Crystal & Symmetry & Case & Theory & Atomic volume [Å³ per atom] \\
\hline
MgSO & R3m & (0001) biaxial strain, ε = +1.6% & DFT (PBEsol) & 14.8 \\